Computed values

titanium monosilicide (TiSi) [Pnma, no. 62], substitutional K on the Si site (KSi) by r2SCAN => Bader charge on K 0.41 e, magnetic moment on the K atom 0 μB, relaxation volume 14.3 Å^3, d_min(K-Ti) 2.35 Å, d_min(K-Si) 2.89 Å
zinc-blende cadmium telluride [F-43m, no. 216], substitutional F on the Te site (FTe), net spin 1 μB at charge 0 and 0 μB at charge -1 by r2SCAN (remark: one charge is never the lowest (negative U); it has rearranged away from the named sites; one vibration describes it poorly; such values missed their lab check) => Huang–Rhys factor in charge state 0, starting from the geometry of charge state -1 61, effective phonon frequency ħΩ for charge state 0 in the 0/-1 configuration coordinate diagram 7 meV, Huang–Rhys factor in charge state -1, starting from the geometry of charge state 0 50, effective phonon frequency ħΩ for charge state -1 in the 0/-1 configuration coordinate diagram 12 meV, PL FWHM (0 K, hole capture, initial charge -1) 0.12 eV
(0001)-oriented α-quartz SiO2 with 2 Cl in place of each of 2.8 O atoms per nm² of its originally bare, siloxane-bridged surface, 1.44 nm² cell by HSE06//r2SCAN+rVV10 (remark: a rebuilt layer, which a real surface needn't reach) => vacuum level shift relative to the unmodified surface, referenced to the electrostatic potential deep in the slab 0.00 eV
bare Ta(110) slab, adsorbed atomic N, coverage 0.81 per nm² by r2SCAN on r2SCAN+rVV10 geometries => surface work function in the presence of the adsorbate 4.82 eV
antiferrodistortive strontium titanate, substitutional Au on the Ti site (AuTi), charge -2, spin 1/2, about C1 symmetry, nucleus: Ti with 6 O at 1.82 to 2.07 Å, 3.9 Å from the atom with the most spin by DD-PBE0 on HSE06 geometries (remark: this charge is never the stable one; some of the distortion may be the host's own) => spin density integrated over the atom's Voronoi cell 0.030 electrons
wet-etch step in which HCl in water breaks the Ga-N bond of the GaN cluster model GaF2(H2O)-NHGa(OH)2(H2O), 3 further explicit waters, etchant at 1 mol/L, its parts already together, a path on which the metal first binds the new group by PBE0-D3(BJ)/SMD//B3LYP-D4 (remark: this method missed its lab check; includes the metal's uptake of water; the metal may hold too few waters; forms with a further bridge, which can be much lower, were left out) => G(reactant complex) − G(separated reactants) at 25 °C -22.8 kJ/mol, G_rel of the 1st TS (forming Ga–Cl bond, 25 °C, zero at separated reactants) -9.1 kJ/mol, Gibbs free energy of the intermediate (bond intact, new non-water ligand on the metal) relative to the separated reactants at 25 °C -40.8 kJ/mol, G_rel of transition state 2 (H transfer and Ga–N bond rupture, 25 °C, zero at the isolated reactants) 32.3 kJ/mol, relative Gibbs energy of the post-reaction complex (25 °C, separated reactants as zero) -54.5 kJ/mol
Cr/β-Si3N4(0001) (single adatom, clean surface) by rev-vdW-DF2 (remark: the same calculation in r2SCAN+rVV10 missed its lab check on barriers; a lower route may have been missed; the adatom is metastable, as it's lower once it enters or rearranges the surface; it may sink or react before it hops; it lies within the top layers, so is no ordinary adatom; functionals disagree on its spin; the surface is metastable, as it has a lower form) => minimum activation energy for surface diffusion by hopping 1.443 eV
breaking of the Si–O bond of Si(CH3)2–O by HF in aqueous solution, in the Si(CH3)2O(SiH2O)3 ring representing a low-k organosilicate, 3 further explicit waters, etchant at 1 mol/L, associative path by ωB97M-V/SMD//B3LYP-D4 (remark: this method missed its lab check) => ΔE_elec of the reactant complex vs. separated reactants -29.7 kJ/mol, ΔE_elec of TS1 (Si–F formation, 2 H transfers) vs. separated reactants 30.3 kJ/mol, electronic energy of the intermediate adduct with respect to the isolated reactants 22.7 kJ/mol, TS2 electronic energy referenced to the free reactants (Si-O bond-breaking step involving 2 H transfers) 27.8 kJ/mol, electronic energy of the exit-channel complex relative to the separated-reactant asymptote -40.0 kJ/mol
oxygen vacancy with added chlorine near the interface between HfSiO4 and (001) silicon, 0.4 Å into the amorphous HfSiO4 from interface 1, the upper (001) face of Si against HfSiO4 by HSE06 (remark: one site in one model; shallow levels aren't counted) => thermodynamically stable charge state across the entire band gap of Si 1 e
gaseous Fe(iPr-amd)2⁺, sextet, cation of: bis(N,N'-diisopropylacetamidinato)iron by B2GP-PLYP-D3(BJ)//ωB97X-D3(BJ) => electronic energy gap (quartet minus sextet) 0.33 eV
ZrSiO4 [I41/amd], Cr on Si's site by HSE06 (remark: this method missed its lab check on levels) => zero-phonon energy for hole capture at a centre of charge -1 3.76 eV, Franck-Condon shift dFC for capture of a hole by a center of charge -1 1.25 eV, average phonon energy ⟨ħω⟩ for hole trapping at a defect of charge -1 85 meV, HR factor S, lower limit (h⁺ capture, charge state -1) 14.6, classical energy barrier for hole capture by multiphonon emission at charge -1 1.26 eV, PL peak position for radiative hole capture by the -1 charge state 2.51 eV
aqueous SiF3-OSiH3 + HF2⁻ reaction (Si–O cleavage, SiO2 cluster model), no further explicit waters, etchant at 1 mol/L, associative path by ωB97M-V/SMD//B3LYP-D4 (remark: this method missed its lab check; the change with temperature is unreliable; with so few waters the barrier may be far off) => Gibbs energy of activation at 80 °C taken as the largest increase from the reactants or any preceding minimum 61.5 kJ/mol, log10 of the per-bond transition state theory rate in s⁻¹ at 80 °C in 1 M etchant 3.8